[DFT (PBEsol)] PdHg [P2_13, cubic], (110)-oriented surface, 11.0 Å film: average DOS within approximately ±0.2 eV of the Fermi level = 0.371 states/eV per atom
[r2SCAN meta-GGA] CaRhSb2 [P4/nmm, tetragonal], (100)-oriented surface, 4.3 Å film (remark: doubtful): average DOS within approximately ±0.2 eV of the Fermi level = 0.850 states/eV per atom
[r2SCAN+rVV10] Co2ZnSi [Fm-3m, cubic] (remark: doubtful: the average over energy may be far from the value at the Fermi level itself, and can even change the other way): average DOS within approximately ±0.2 eV of the Fermi level = 0.595 states/eV per atom
[r2SCAN meta-GGA] PtCuAl [F-43m, cubic], (110)-oriented surface, 4.1 Å film: average DOS within approximately ±0.2 eV of the Fermi level = 0.377 states/eV per atom
[r2SCAN meta-GGA] NbZnGa [P4/nmm, tetragonal], (100)-oriented surface, 5.5 Å film (remark: doubtful): average DOS within approximately ±0.2 eV of the Fermi level = 0.601 states/eV per atom
[HSE06 hybrid DFT] Mn2Fe5Co [I4mm, tetragonal]: average DOS within approximately ±0.2 eV of the Fermi level = 0.317 states/eV per atom, spin polarization ratio near the Fermi energy = -53.24 %, largest atomic spin magnetic moment = 3.377 Bohr magnetons
[r2SCAN meta-GGA] Np2Pt2In [P4/mbm, tetragonal], (100)-oriented surface, 7.6 Å film (remark: not the ground state): average DOS within approximately ±0.2 eV of the Fermi level = 0.720 states/eV per atom, spin polarization ratio near the Fermi energy = 43.50 %, largest atomic spin magnetic moment = 4.038 Bohr magnetons
[r2SCAN meta-GGA] Ti3WAl2C2 [P3m1, trigonal]: average DOS within approximately ±0.2 eV of the Fermi level = 0.349 states/eV per atom
[r2SCAN+SOC] IrIn [C2/m, monoclinic], (010)-oriented surface, 4.4 Å film: average DOS within approximately ±0.2 eV of the Fermi level = 0.761 states/eV per atom
[DFT (PBEsol)] MgCrF6 [P312, trigonal], (11-20)-oriented surface, 12.0 Å film: average DOS within approximately ±0.2 eV of the Fermi level = 0.740 states/eV per atom, spin polarization ratio near the Fermi energy = 97.56 %, largest atomic spin magnetic moment = 1.808 Bohr magnetons
[DFT-LDA] Ag7Cu2 [C2/m, monoclinic]: average DOS within approximately ±0.2 eV of the Fermi level = 0.269 states/eV per atom
[r2SCAN meta-GGA] EuIr2Si2 [I4/mmm], (100) surface, 6.1 Å film: average DOS within approximately ±0.2 eV of the Fermi level = 0.885 states/eV per atom, spin polarization ratio near the Fermi energy = 53.62 %, largest atomic spin magnetic moment = 6.493 Bohr magnetons
[WC] LiVF4 [Cmmm, orthorhombic]: average DOS within approximately ±0.2 eV of the Fermi level = 0.681 states/eV per atom, spin polarization ratio near the Fermi energy = 100 %, G_VRH = 34.85 GPa, VRH Young's modulus = 88.31 GPa, largest atomic spin magnetic moment = 1.860 Bohr magnetons, Poisson's ratio (Voigt–Reuss–Hill average) = 0.267
[BEEF-vdW] TiTaSb [I4/mmm, tetragonal], (001)-oriented surface, 14.3 Å film: average DOS within approximately ±0.2 eV of the Fermi level = 0.786 states/eV per atom
[DFT (PBEsol)] Sc2Cu2Zn [P4/mbm], (100) surface, 7.0 Å film: average DOS within approximately ±0.2 eV of the Fermi level = 0.851 states/eV per atom
[DFT (PBEsol)] hcp elemental barium: average DOS within approximately ±0.2 eV of the Fermi level = 1.542 states/eV per atom, ⟨vF⟩ = 2.714 10⁵ m/s
[r2SCAN meta-GGA] BaY2Ag3, (110) film, about 8 Å thick (on the ordered crystal's own axes), with Sr for the outermost Ba: average DOS within approximately ±0.2 eV of the Fermi level = 0.992 states/eV per atom
[HSE06 hybrid DFT] PtCu4 [I4/mmm, tetragonal], (101)-oriented surface, 10.8 Å film: average DOS within approximately ±0.2 eV of the Fermi level = 0.252 states/eV per atom
[HSE06 hybrid DFT] FePd3Au [C2/c]: average DOS within approximately ±0.2 eV of the Fermi level = 0.284 states/eV per atom, spin polarization ratio near the Fermi energy = -21.83 %, largest atomic spin magnetic moment = 3.648 Bohr magnetons
[HSE06 hybrid DFT] ScHf2N3 [P-3m1, trigonal]: average DOS within approximately ±0.2 eV of the Fermi level = 0.202 states/eV per atom
[DFT-LDA] NiCuAl2 [Fm-3m], (110) surface, 4.1 Å film: average DOS within approximately ±0.2 eV of the Fermi level = 0.336 states/eV per atom
[HSE12s] YbPdPb [P-62m, hexagonal]: average DOS within approximately ±0.2 eV of the Fermi level = 0.367 states/eV per atom
[r2SCAN+SOC] Ti2NbZn [I4/mmm, tetragonal]: average DOS within approximately ±0.2 eV of the Fermi level = 1.000 states/eV per atom, ⟨vF⟩ = 2.908 10⁵ m/s
[DFT-LDA] LaY5Sb6 [C2/m, monoclinic], (010)-oriented surface, 6.5 Å film: average DOS within approximately ±0.2 eV of the Fermi level = 0.632 states/eV per atom
[DFT (PBEsol)] CoPt2Cu4 [Immm, orthorhombic], (010)-oriented surface, 7.2 Å film: average DOS within approximately ±0.2 eV of the Fermi level = 0.893 states/eV per atom, spin polarization ratio near the Fermi energy = -57.09 %, largest atomic spin magnetic moment = 1.966 Bohr magnetons
[r2SCAN meta-GGA] Y3RhNi [P2_1/m, monoclinic], (010)-oriented surface, 5.9 Å film: average DOS within approximately ±0.2 eV of the Fermi level = 0.680 states/eV per atom
[r2SCAN+SOC] beta-LiSn [I4_1/amd, tetragonal], (001)-oriented surface, 4.3 Å film: average DOS within approximately ±0.2 eV of the Fermi level = 0.527 states/eV per atom
[DFT-LDA] MnPt2Cu6 [C2/m, monoclinic], (100)-oriented surface, 5.3 Å film (remark: not the ground state): average DOS within approximately ±0.2 eV of the Fermi level = 0.418 states/eV per atom, spin polarization ratio near the Fermi energy = -15.70 %, largest atomic spin magnetic moment = 3.570 Bohr magnetons
[DFT (PBEsol)] MgYAl [P63/mmc]: average DOS within approximately ±0.2 eV of the Fermi level = 0.332 states/eV per atom
[vdW-DF2] ScTiNi [Pnma, orthorhombic], (001)-oriented surface, 11.0 Å film: average DOS within approximately ±0.2 eV of the Fermi level = 1.233 states/eV per atom
[r2SCAN+rVV10+SOC] Zr3RuRh2 [P-3m1, trigonal], (10-10)-oriented surface, 4.0 Å film: average DOS within approximately ±0.2 eV of the Fermi level = 0.811 states/eV per atom
[DFT-LDA] iron monosilicide (FeSi), (110)-oriented film, about 14 Å thick, with Os for the outermost Fe: average DOS within approximately ±0.2 eV of the Fermi level = 0.395 states/eV per atom